Calculated properties

HSE06 predicts that F on O's site in amorphous In-Ga oxide (In:Ga = 1:2) (at an O site originally bonded to Ga at 1.94 Å, Ga at 1.97 Å, In at 2.19 Å) (remark: a learned potential made the glass; not checked against measurements; one site in one model) has an O-vacancy filling reaction energy vs. ½F$_{2}$ (q$_{empty}$ = +2, q$_{filled}$ = +1, E$_{F}$ at CBM, favorable below zero) of -3.81 eV.